DFT results

We ran PBEsol on the (110) facet of beryllium osmium silicide BeOs2Si (Fm-3m, No. 225) (film 4.1 angstroms in thickness) and found that its surface energy is 2.91 J/m2.

When the (100) facet of ruthenium nickel silicide RuNiSi2 (P21, No. 4) (film 13.7 angstroms in thickness) is calculated with WC (remark: doubtful: it includes the strain energy of another functional's geometry), the surface energy is 2.73 J/m2.

We ran MACE-MPA-0 (machine-learned potential) on the (100) facet of yttrium scandium nitride YSc4N5 (C2/m, No. 12) (film 18.8 angstroms in thickness) and found that its surface energy is 2.55 J/m2.

When the HScTe3Zn2(11-20) surface (P-6m2, No. 187) (film 5.8 angstroms in thickness) is calculated with SevenNet-l3i5 (machine-learned potential), the surface energy is 0.07 J/m2.

We ran PBEsol on the (010) surface of AuCdSn8 (C222) (11.8 Å film) and found that its surface energy is 0.47 J/m2.

When the WC-type niobium(III) nitride(11-20) surface (film 7.3 angstroms in thickness) is calculated with SevenNet-l3i5 (machine-learned potential), the surface energy is 2.82 J/m2.

We ran PW91 on the (101) surface of TlSe-type TlInTe2 (I4/mcm) (5.4 Å film) (remark: doubtful: it includes the strain energy of another functional's geometry) and found that its surface energy is 0.21 J/m2.

When the (100) surface of Zn3STe2 (I-4m2) (4.2 Å film) is calculated with PBEsol (remark: doubtful: it includes the strain energy of another functional's geometry), the surface energy is 0.29 J/m2.

When the (010) surface of YNbO4 (P2/c) (10.8 Å film) is calculated with r²SCAN (remark: doubtful: it includes the strain energy of another functional's geometry), the surface energy is 1.49 J/m2.

We ran PET-OMAD-S (machine-learned potential) on the 4H hexagonal metallic silver(0001) surface (film 16.4 angstroms in thickness) and found that its surface energy is 0.97 J/m2. When Ag (Fm-3m) is measured, the mean surface energy is 1.14 J/m² (crystal-vapor).

When the (10-10) facet of molybdenum mononitride (MoN) (P63/mmc, No. 194) (film 12.4 angstroms in thickness) is calculated with PBE, the surface energy is 1.96 J/m2.

We ran r²SCAN on the (10-11) surface of BeF2 (P6222) (6.6 Å film) and found that its surface energy is 0.66 J/m2.

When the (010) facet of Au-Cu-Sn compound AuCuSn2 (Imm2, No. 44) (film 15.7 angstroms in thickness) is calculated with PBEsol, the surface energy is 1.18 J/m2.

We ran PBE on the (11-20) facet of Co-Pd compound Co2Pd (P-3m1, No. 164) (film 5.3 angstroms in thickness) and found that its surface energy is 1.81 J/m2.

When the (001) facet of lithium metaniobate (LiNbO3) (C2/c, No. 15) (film 4.9 angstroms in thickness) is calculated with PBEsol, the surface energy is 1.64 J/m2.

When the wurtzite zinc monoxide(10-10) surface (film 11.2 angstroms in thickness) is calculated with PBE+D3(BJ) (remark: doubtful: it includes the strain energy of another functional's geometry), the surface energy is 1.20 J/m2.